Calculated properties

Q: What does DFT (r2SCAN) give for BeB₃O₅F [Pc]?
A: The calculated band gap is 8.4 eV.